Task: estimate the PBEsol (partly with r2SCAN force constants) + T-matrix and Boltzmann transport result for Hf on the In site in indium nitride (+1 charge state, 1 × 10²⁰ defects per cm³, excluding scattering by free carriers, isotropic average) (remark: the same calculation in r2SCAN missed its lab check on dopants that give free carriers; the defect's scattering is probably a little low; the host's gap nearly or wholly closes in this functional).
Answer: reduction in lattice thermal conductivity at 300 K 21 % and increase in inverse thermal conductivity at 300 K 2.4 m K/kW